## hydroxylated α-Al<sub>2</sub>O<sub>3</sub>(1-102) surface with 4.1 terminal and 4.1 bridging OH groups per nm², Cl atom (in ClH2Si; bonded to Si) of reacted SiH2Cl2 (split into ClH2Si (on O) and Cl (on Al)), at a coverage of 0.82/nm²
PBEsol ΔSCF on r2SCAN+rVV10 geometries results
remark: its lab check passed, but had no case like this; other products may be lower
binding energy E<sub>b</sub> of the chlorine 2p3/2 level with respect to the vacuum level of the surface without adsorbates (calibrated to one measured line): 205.87 eV

## InGaZnO<sub>4</sub> (amorphous, 6.9 surface OH per nm²), Cl atom (in Cl2HOTi; bonded to Ti; one of 2 alike) of the adsorbed product of the step O-TiCl3* + H2O → O-TiCl2(OH)* + HCl (earlier: TiCl4 binds at O-H and loses Cl as HCl), at a coverage of 0.86/nm²
r2SCAN ΔSCF on r2SCAN+rVV10 geometries results
remark: its lab check passed, but had no case like this; one small patch, and a learned potential made the glass; the surface is metastable, as it has a lower form; the product may have lower forms
binding energy E<sub>b</sub> of the chlorine 2p3/2 level with respect to the vacuum level of the surface without adsorbates (calibrated to one measured line): 203.45 eV